DFT results

β-Si3N4 (P63/m), Al on Si's site next to Si on N's site, on the N site with 3 Si neighbours at a mean 1.73 Å, net spin 1 μB at charge +3 and 0 μB at charge +2, in a metastable form at charge +2 by r2SCAN meta-GGA (remark: one charge is never the lowest (negative U); such barriers missed their lab check, and real ones can be far lower) => hole capture barrier E_b (classical, CCD, initial charge state q = +2) 0.26 eV, nonradiative hole capture barrier in the Marcus approximation, charge state +2 before capture 0.25 eV
Pca2_1 Hf₀.₅Zr₀.₅O₂(001) ferroelectric capacitor with RuAl(110) top and bottom electrodes in short circuit, 8 cation planes thick, ordered alloy, CsCl-type RuAl strained to fit the film, abrupt single-domain model, polarization counted from cubic fluorite, with 1/2 N added for each outermost cation at its top interface, polarized away from the top interface, at the interface that the polarization points away from by r2SCAN+rVV10 (remark: not checked against measurements) => interfacial O–Al contact density (O in the film, Al in the electrode) 10.1 per nm², closest O(film)···Al(electrode) contact 1.82 angstrom, average contact length d_avg from oxygen in the film to aluminum in the electrode 1.87 angstrom, interfacial N–Al contact density (N in the film, Al in the electrode) 5.0 per nm², closest N(film)···Al(electrode) contact 1.88 angstrom, average contact length d_avg from nitrogen in the film to aluminum in the electrode 1.91 angstrom
(1̄11) facet of monoclinic HfO₂ hydroxylated to 2.3 terminal and 2.3 bridging OH sites per nm², band of the O-H stretch of OH bonded to Hf (one mode per cell) at the reacting site before the step O-H* + Si(nPr)Cl3 → O-Si(nPr)Cl2* + HCl, 1.3 nm² per periodic cell by GGA-PBEsol (remark: such values missed their lab check in r2SCAN+rVV10) => ω_harm 3704 1/cm
perovskite CaTiO3 with 1 Mg for Ti and 1 W for Ti in 8 formula units, lowest arrangement found, stress-free, space group P1, pseudocubic axes a ≤ b ≤ c by PBEsol on r2SCAN+rVV10 geometries (remark: not checked against measurements) => mean O Born charge Z* parallel to a -2.90 e, mean Born effective charge Z*_bb of O -2.90 e, average Born effective charge of O along the c axis -2.87 e